When a C atom (bonded to 3 H and O) of intact adsorbed MeOH on clean In$_{0.5}$Ga$_{0.5}$As(110) surface (coverage 0.69 per nm²) is calculated with HSE06 ΔSCF on r²SCAN+rVV10 geometries (remark: not checked against measurements; the alloy is an ordered stand-in; less sure, as electrons probably drifted into a level that the hole pulls down), the C 1s core-level shift (CLS) with respect to carbon bonded to 3 H and one O in the free methanol molecule is -0.83 eV. We ran r2SCAN on a Zn atom (bonded to 3 O; to 4 O without the defect; 2.39 Å from the defect) at an O vacancy (charge +2; the missing O was bonded to 1 Ga and 3 Zn; nearest metals Zn at 2.3 Å, Zn at 2.4 Å, Zn at 2.6 Å, Ga at 3.0 Å and Zn at 3.4 Å) in amorphous In-Ga-Zn oxide (In:Ga:Zn = 2:1:3) (remark: such values missed their lab check; a learned potential made the glass) and found that its zinc-67 quadrupolar coupling C_Q is 52.4 MHz and its quadrupole asymmetry parameter η is 0.42.